formula, symmetry, functional, remark, structural energy difference relative to the I4/m form [meV/atom]
Au₄Ti, #62, rMS-RPBEl, doubtful: it includes the strain energy of another functional's geometry, 3.81
Ba2TlNbO6, C2/m, r²SCAN, -, 0.080